First-principles data

Ga2Al5P7 (space group R3m)
functional: HSE06
theoretical smallest direct gap: 2.888 eV